reaction Al(C2H5)(Cp)* → Al(Cp)* + C2H5* on Al-terminated D023-ZrAl3(110) / r2SCAN+rVV10//rev-vdW-DF2 (remark: this method puts whole depositions too far uphill) / reaction energy with each species adsorbed separately -0.15 eV
AlAs (aluminum arsenide), Cu_{Al} center, in its lowest form at each charge / DD-r2SCAN (remark: not checked against measurements) / minimum principal component of the elastic dipole tensor, charge state -1, Fermi level at the valence band maximum (positive for expansion) -4.7 eV / median eigenvalue of Pij for q = -1 and EF = Ev (positive = lattice expansion) 0.1 eV / maximum eigenvalue of the elastic dipole tensor Pij for q = -1 and EF = E_VBM (positive = expansive) 0.1 eV
otherwise clean Si0.5Ge0.5(001)-2×1, strained to the lattice of Si (−2.0%), reaction Ge2H5* → GeH2* + GeH3* (decomposition of an adsorbed fragment; the group's GeH3 moves to a surface Si atom that is three or more bonds from its site, and its Ge atom bonds to a surface Ge atom that is two bonds from its site) at the two atoms of one dimer (Si-Ge2H5 and Si-H), 2.36 nm² cell / HSE06-D3(BJ)//r2SCAN+rVV10 (remark: not checked against measurements; a bare dimer is flat rather than buckled in some state; one random arrangement of the alloy; the surface rearranged as it relaxed) / ΔEr to the product at the lowest-energy site found -0.70 eV
the reaction Si3H8* → SiH3SiH2* + SiH3* on Si-terminated NiSi2(111) precovered with 1.7 PF3 per nm², 1.15 nm² cell / rev-vdW-DF2 (remark: not checked against measurements; an adsorbed state may be short-lived) / reaction energy with each species adsorbed separately -1.11 eV